First-principles data

Within ωB97X-D3(BJ), the transition state of the gas-phase protolysis SiH2Cl2 + HI → SiH2ClI + HCl (singlet path) is found to have a magnitude of the imaginary frequency of 238 cm-1 and a total Hirshfeld charge on the first reactant's atoms of 0.10 e.

the transition state of the gas-phase addition RuOF4 + CH3OH → Ru(CH3O)(OH)F4 (singlet path) was studied in ωB97X-D3(BJ) (remark: spin-contaminated), where its magnitude of the imaginary frequency equals 1593 cm-1, its total Hirshfeld charge on the first reactant's atoms equals -0.12 e and its magnitude of the net spin population on the first reactant's atoms equals 0.13.

the gas-phase transition state leading from HCl and cyclic OSiH2OSiH2 to HOSiH2OSiH2Cl (singlet path; second reactant: a molecular model of a siloxane ring of two Si; surface modeled: silica) was studied in ωB97X-D3(BJ), where its magnitude of the imaginary frequency equals 672 cm-1 and its total Hirshfeld charge on the first reactant's atoms equals -0.13 e.

Within ωB97X-D3(BJ), the transition state of the gas-phase silylation Co(CH2CHCH2)(CO)3 + SiH2Cl2 → Co(SiHCl2)(CO)3 + CH3CHCH2 (singlet path) is found to have a magnitude of the imaginary frequency of 742 cm-1, a Co-H distance (additional bond between the two reactants) of 1.46 Å, a Co-H Mayer bond order (additional bond between the two reactants) of 0.58 and a total Hirshfeld charge on the first reactant's atoms of 0.08 e.